Simulation summary

According to HSEsol, Mg2ZnC3N6 in C2/m (at 8 GPa) has a theoretical direct band gap of 4.719 eV. According to HISS, As1 Bi3 Se6 in R3m, No. 160 (biaxially strained by +1% in the (0001) plane) has a theoretical direct band gap of 0.618 eV. At the hybrid DFT (HSE06) level, MgIn2SnO6 in R3 (+1% uniaxial strain along [1-100], other dimensions held) shows a theoretical direct band gap of 3.437 eV. According to HSE06+D3, Sr2SCl2 in P-3m1 (on the lattice of Ca2SCl2) has a theoretical direct band gap of 4.868 eV.